Simulation summary

Task: estimate the DFT-PBEsol result for Sc2In2AlN5 [R3m].
Answer: harmonic average of the effective mass of holes over crystal directions 0.571 m₀

Task: estimate the DFT (r2SCAN) result for MgZnAsF [P3m1] (under 6 GPa pressure).
Answer: mean atomic volume 18 Å³ per atom